DFT results

| compound | functional | Ge z-coordinate relative to the top atoms of the clean slab (positive towards vacuum) [Å] | deviation of the germanium atom from the regular lattice position [Å] | nearest Ge–Ru separation [Å] | atoms-in-molecules (AIM) charge of germanium [e] | largest host-lattice atomic displacement u$_{max}$ [Å] |
|---|---|---|---|---|---|---|
| Ge in place of one Ru atom 0.8 Å below the stepped Ru(10-15) surface | rev-vdW-DF2 | -0.57 | 0.26 | 2.65 | 0.16 | 0.07 |